the reaction C2H6* → 2 CH3* on Si-terminated Mo5Si3(110) by harmonic transition-state theory on rev-vdW-DF2 (remark: this method missed its lab check on barriers) → log10 of the forward rate constant in s⁻¹ (200 °C) -13.6, log10 of the forward rate constant in s⁻¹ (300 °C) -9.0, log10 of the forward rate constant in s⁻¹ (400 °C) -5.7, log10 of the backward rate constant in s⁻¹ (300 °C, per site at unit coverages) -9.6, log10 of the reaction probability per collision from the gas (300 °C) -20.7
amorphous InGaO_x (In/Ga = 1/2), Ga atom (bonded to 5 O; 3.78 Å from the defect) at interstitial H (charge -1; as H on metal; nearest metals Ga at 1.6 Å, In at 2.5 Å, Ga at 2.7 Å, Ga at 2.8 Å and In at 3.5 Å) by r2SCAN meta-GGA (remark: such values missed their lab check; a learned potential made the glass; usually not the lowest form at this charge; includes a lasting rearrangement of the glass) → quadrupole coupling C_Q of ⁷¹Ga 13.0 MHz, field-gradient asymmetry η 0.69
amorphous In-Ga oxide (In:Ga = 1:5), Ga atom (bonded to 6 O; to 5 O without the defect; 2.57 Å from the defect) at interstitial H (charge -1; as a hydroxyl; nearest metals Ga at 2.6 Å, In at 2.7 Å, Ga at 2.8 Å, Ga at 3.1 Å and Ga at 3.2 Å) by r2SCAN meta-GGA (remark: not checked against measurements; a learned potential made the glass; metals trap two of the electrons, and in HSE06 such forms are almost never as stable as charge +1; includes a lasting rearrangement of the glass; without the cell's charged background, about 0.2 eV higher per unit of positive charge; with the core hole its sign may differ) → initial-state Ga 1s binding-energy shift (relative to its element's mean in the defect-free film) -0.07 eV, initial-state Ga 1s binding-energy shift (relative to the same atom without the defect) -0.01 eV
amorphous mixed oxide of indium, gallium and zinc in the atomic proportions 1:2:1, Ga atom (bonded to 4 O; 3.00 Å from the defect) at interstitial H (charge +1; as a hydroxyl; nearest metals Ga at 2.5 Å, Zn at 2.5 Å, Zn at 2.6 Å, In at 2.8 Å and Ga at 3.0 Å) by LAK on r²SCAN geometries (remark: such values missed their lab check; a learned potential made the glass) → quadrupole coupling C_Q of ⁷¹Ga 13.3 MHz